Ni9TiSb2 (space group P4/mmm), neutral titanium-on-nickel antisite defect (Ti(Ni)) (site 4 of 4), 48-site supercell, all Δμ = 0 relative to the elemental phases
functional: HSE06
remark: doubtful: it includes the strain energy of another functional's geometry
formation enthalpy: 0.2 eV

Ni3Pd4Co5 (space group Cm), neutral cobalt monovacancy (V(Co)) (next to 4 Co, 3 Ni and 4 Pd), 36-site supercell, all Δμ = 0 relative to the elemental phases
functional: MACE-MPA-0 (machine-learned potential)
formation enthalpy: 1.3 eV

In2Ga3AlAs6 (space group Pmm2), neutral In-on-Ga antisite (site 2 of 2), 48-atom cell, from the pure elements
functional: PET-MAD-S 1.6 (machine-learned potential)
formation enthalpy: 0.2 eV

Rh2Ti2Y (space group I4/mmm), neutral titanium-on-rhodium antisite defect (Ti(Rh)), 25-site supercell, all Δμ = 0 relative to the elemental phases
functional: mBEEF
remark: doubtful: it includes the strain energy of another functional's geometry
formation enthalpy: 2.9 eV

ZrHf2Al4C6 (space group R-3m), neutral hydrogen at an interstitial site (H(i)), 52-site supercell, all Δμ = 0 relative to the elemental phases
functional: PBEsol
formation enthalpy: -0.2 eV

Al3ZnCu4 (space group Pmma), neutral copper monovacancy (V(Cu)) (site 1 of 2), 32-site supercell, all Δμ = 0 relative to the elemental phases
functional: r2SCAN+D3(BJ)-ATM
formation enthalpy: 0.6 eV

GaRhMg4 (space group I4/mcm), neutral magnesium monovacancy (V(Mg)), 24-site supercell, all Δμ = 0 relative to the elemental phases
functional: PET-OMAD-S (machine-learned potential)
formation enthalpy: 1.1 eV

Zn3CdS3Se (space group P3m1), neutral oxygen at an interstitial site (O(i)), 32-site supercell, all Δμ = 0 relative to the elemental phases
functional: PBEsol
formation enthalpy: -0.1 eV